Calculated properties

| formula | space group | system | functional | remark | result |
|---|---|---|---|---|---|
| SbPSSe2 | Cm | - | DFT-LDA | doubtful: the cell and its end members may not have kept one structure | energy of mixing from P2SSe2 and Sb2SSe2 in the C2/m structure 37.14 meV/atom |
| CaCd2Zn2Te5 | No. 160 | -1.5% uniaxial strain along [0001] | DFT (PBEsol) | - | volume 32.8 Å³ per atom |
| Hf2Ni2AlSb | I-42d | - | HLE17 | doubtful: the gap is so narrow that the bands may be inverted | hole mass (harmonic mean over directions) 0.511 m_e |
| Hf3TaCN3 | No. 123 | - | DFT (PBEsol) | - | lowest optical phonon at the zone centre (negative if imaginary) 105.6 cm⁻¹; resistivity from phonons at 300 K (in the basal plane) 13.81 μΩ cm; resistivity from phonons at 300 K (along c) 17.98 μΩ cm; electron-phonon coupling constant λ 0.773; electrons' mean free path at 300 K 4.952 nm |
| Nb3Co2Mg3 | P-62m | - | r2SCAN meta-GGA | - | volume 16.5 Å³ per atom |
| Y2C electride | No. 166 | - | BEEF-vdW | - | density of states within about 0.2 eV of the Fermi level 0.901 states/eV per atom; mean Fermi velocity 2.107 10⁵ m/s |
| Ga4PAsSb2 | No. 25 | - | r2SCAN meta-GGA | - | volume 25.0 Å³ per atom |
| In5Ga2P5As2 | R3m | -0.75% biaxial strain in the (0001) plane | HSE06 hybrid DFT | - | computed smallest direct gap 0.933 eV; energy relative to the unstrained cell 1.323 meV/atom; mean in-plane stress, positive in tension -1.145 GPa |
| CdHg5S2Se4 | No. 1 | +0.5% biaxial strain in the (001) plane | PET-MAD-S 1.6 (machine-learned potential) | - | lowest optical phonon at the zone centre (negative if imaginary) 19.33 cm⁻¹ |
| NbW2 | No. 227 | - | mBEEF | - | density of states within about 0.2 eV of the Fermi level 1.099 states/eV per atom |
| LaCuIn3 | I4mm | - | r2SCAN meta-GGA | - | volume 23.9 Å³ per atom |
| Rb2AgBiCl6 | No. 225 | - | r2SCAN meta-GGA | - | formation energy -1.52 eV per atom |